DFT results

r²SCAN + SOC gives free carriers (electrons) in LaYCu2O2S2 (P4mm, No. 99) a Seebeck coefficient at 900 K and a carrier concentration of 1e+18 cm⁻³ of -611 μV K⁻¹, a Seebeck coefficient at 900 K and a carrier concentration of 1e+19 cm⁻³ of -416 μV K⁻¹, a Seebeck coefficient at 900 K and a carrier concentration of 1e+20 cm⁻³ of -237 μV K⁻¹ and a Seebeck coefficient at 900 K and a carrier concentration of 1e+21 cm⁻³ of -101 μV K⁻¹.

r²SCAN + SOC predicts that p-type carriers in cubic perovskite RbHgF3 (remark: The undoped crystal's own electrons and holes change the coefficient by 10 μV/K or more up to 10¹⁸ per cm³ at 900 K, and the second set's often at heavier doping and lower temperature too. Those values hang on the gap, and on giving electrons and holes the same relaxation time. r2SCAN usually makes a gap too narrow. HSE06 gives these bands a gap of 2.21 eV) has a Seebeck coefficient at 900 K and a carrier concentration of 1e+18 cm⁻³ of 561 μV K⁻¹, a Seebeck coefficient at 900 K and a carrier concentration of 1e+19 cm⁻³ of 569 μV K⁻¹, a Seebeck coefficient at 900 K and a carrier concentration of 1e+20 cm⁻³ of 373 μV K⁻¹ and a Seebeck coefficient at 900 K and a carrier concentration of 1e+21 cm⁻³ of 175 μV K⁻¹.